Simulation summary

HSEsol predicts that the (110) HfZrAuAg surface in P4mm, #99 (4.9 Å film) (remark: doubtful: it includes the strain energy of another functional's geometry) has a surface energy of 1.74 J/m2. rVV10 predicts that lead substituting for hafnium in CdI2-type HfTe2 (1 in 9) has a substitution energy of 2.43 eV. rev-vdW-DF2 gives the (010) surface of Mg2HgSe3 in Cc (12.7 Å film) an ionization energy of 6.13 eV. GW (G0W0@HSE06) gives CdHg3S4 in Pmn21 a computed widest gap near the Fermi level of 0.678 eV and a computed gap between filled and empty levels of 0.678 eV. DFT-PBEsol predicts that a neutral aluminum vacancy (site 1 of 2) in ordered Al2Ge0.5Si0.5O5 in Amm2, #38 (48-atom cell) (remark: doubtful) has a net spin moment of the cell of 1 μB. HSE12 predicts that the (100) Zr4RhGa surface in I422, #97 (16.6 Å film) has a computed band gap of 0.00 eV. MACE-MPA-0 (machine-learned potential) gives ordered HfVSi0.5Ge0.5 in Cmcm, #63 a transverse speed of sound in a polycrystal of 2.629 km/s and an elastic Debye temperature of 345.1 K. r2SCAN+D3(BJ)-ATM gives K2CuNbSe4 in Fddd, #70 (remark: doubtful: it includes the strain energy of another functional's geometry) a formation energy of -1.10 eV/atom. DFT (LDA) gives a (010) film of Ag3O4 (about 9 Å thick) a work function of 6.51 eV. r2SCAN+D3(BJ) gives Ca4Bi3SbSe8F4 in I4mm, #107 a formation energy of -1.92 eV/atom. DFT-PBEsol predicts that the (100) BaRuZnP surface in P4/nmm, #129 (7.9 Å film) has a work function of 2.89 eV. DFT-HSE06 predicts that the (100) Rh2In2Sn surface in P4/mbm, #127 (7.1 Å film) has a work function of 4.50 eV. r2SCAN0 gives vanadium substituting for molybdenum (site 1 of 2) in LiAlMo2O8 in P-1, #2 (1 in 8) a computed gap between filled and empty levels of 3.807 eV, a net spin moment of the cell of 1 μB and a largest spin moment on one atom of 0.814 μB. r2SCAN+D3(BJ)-ATM predicts that TaW3Mo3N7 in Cm has a density of states within about 0.4 eV of the Fermi level of 0.473 states/eV per atom. optB88-vdW predicts that the (001) surface of BaAgI3 in C2/m (15.2 Å film) has a computed smallest direct gap of 2.641 eV. r2SCAN+D3(BJ)-ATM predicts that the (110) surface of rutile VO2 in P42/mnm (9.6 Å film) has a computed band gap of 0.00 eV. When bulk VO2 (monoclinic M) is measured, the band gap is 0.7 eV (approximate, insulating low-temperature phase).